At the LDA level, a thin film exposing the (111) face of Fe3Ga (thickness ≈ 8 Å) shows a work function of 4.89 eV.
At the r2SCAN level, the NbSn2(0 1 0) surface in Fddd (4.9 Å slab) shows a density of states within about 0.2 eV of the Fermi level of 0.669 states/eV per atom.
At the r2SCAN+D3(BJ) level, Hg3BiSbS2Cl8 in Cm shows a mean distance from Bi to its 7 nearest neighbours of 2.821 Å and a mean distance from Sb to its 7 nearest neighbours of 2.815 Å.
At the HSE03 level, a 2D form of GeSb2Se4 in R3m (1L nanosheet) (remark: doubtful) shows an electron affinity of 4.73 eV.
According to r2SCAN, the Sn4PbS3Te2(11-20) surface in R3m (6.5 Å slab) has a calculated smallest direct gap of 0.704 eV.
According to PBE, the rock-salt hafnium carbide(0 0 1) surface (6.9 Å slab) has a surface energy of 1.94 J/m2. Measurements on HfC (phase not stated) find a mean surface energy of 1.825 J/m² (1773 K, multiphase equilibrium).
At the PBEsol level, Nb5V2 in C2/m (remark: without LO-TO splitting) shows a highest zone-center phonon frequency of 222 cm-1.
According to PBEsol, the (10-11) surface of TiO2 in P3121 (7.8 Å film) has a mean distance to the nearest neighbour of 1.808 Å, a distance between the film's outermost nuclei of 5.212 Å and a shortest distance between two atoms of 1.796 Å.
At the r2SCAN+rVV10 level, MnP2SnS6 in C2 (remark: doubtful) shows a hole mass (harmonic mean over directions) of 0.904 m_e.
According to PBEsol, a thin film exposing the (110) face of VPtSi (≈8-Å-thick layer with the outermost Si substituted by Nb, indices in the ordered crystal's lattice basis) has a net magnetic moment of 0.30 μB/atom.
At the LDA level, a 2D form of AlNbTe4 in P2/m (1L nanosheet) (remark: doubtful) shows a density of states within about 0.2 eV of the Fermi level of 0.370 states/eV per atom.
At the PBE level, the (110) surface of thortveitite (Sc2Si2O7) in C2/m (5.1 Å film) shows an electron affinity of 3.33 eV.
According to PBE+D3(BJ), a neutral Se vacancy (site 2 of 4) in WSSe in Pm (24-atom cell, from the pure elements) has a formation energy of 3.14 eV.
According to PBE, a neutral Na vacancy in Na2SeO4 in Fddd (28-atom cell, from the pure elements) has a formation energy of 4.96 eV.
At the LDA level, a neutral vacancy on the phosphorus sublattice (VP) in ordered Al0.25In0.75P in P-43m (32 atoms per supercell, pure elements as reference) (remark: doubtful: it includes the strain energy of another functional's geometry) shows a formation energy of 3.13 eV.
At the PBE level, L12 Co3Pd shows a density of 9.631 g/cm³, a mean distance to the nearest neighbour of 2.585 Å, a lattice constant a of 3.655 Å, a mean distance from Pd to its 12 nearest neighbours of 2.585 Å and a mean distance from Co to its 12 nearest neighbours of 2.585 Å.
At the r2SCAN+D3(BJ) level, antimony incorporated on the tin sublattice (SbSn) in alpha-tin monoxide in P4/nmm (1 of 16 replaced) shows a substitution energy of 1.20 eV.
According to PBE, the Si2CGe(1 0 0) surface in P-4m2 (5.2 Å slab) has a calculated band gap of 0.00 eV.
According to PBE, the RuVO4(1 0 0) surface in Cmmm (13.0 Å slab) has a density of states within about 0.2 eV of the Fermi level of 0.564 states/eV per atom.
According to PBEsol, the Fe3NiB2(1 1 0) surface in Fmm2 (7.2 Å slab) has a work function of 4.54 eV.
At the PET-OMat-S (machine-learned potential) level, the WTiIr2O8(0 0 1) surface in Immm (9.8 Å slab) shows a surface energy of 1.06 J/m2.
At the PBE level, ordered Ba0.25Sr0.25Ca0.5NbO3 in I4mm shows a density of states within about 0.4 eV of the Fermi level of 0.256 states/eV per atom.
At the RPBE level, ordered CsCd0.5Hg0.5Cl3 in Fm-3m shows a highest zone-centre vibration of the computed cell of 263.0 cm⁻¹.
According to MACE-MPA-0+D3(BJ) (machine-learned potential), cadmium incorporated on the indium sublattice (CdIn) (site 1 of 3) in ordered In0.75Ga0.25Se0.75S0.25 in P3m1 (+3% biaxial strain in the (0001) plane (indexed on the ordered cell), 1 in 12) has a substitution energy of 0.53 eV.